DFT results

We ran DFT-LDA on Ba2HgO4Sr (P2/m) and found that its average electron effective mass is 0.36 m_0.

When CaPb4S5 (I4/m) is calculated with DFT (PBEsol), the average electron effective mass is 0.25 m_0.

We ran DFT (PBEsol) on NaAg2AlBr6 (Fm-3m) and found that its average electron effective mass is 0.26 m_0.

We ran r2SCAN meta-GGA on Br2IK (R-3m) and found that its average electron effective mass is 0.72 m_0.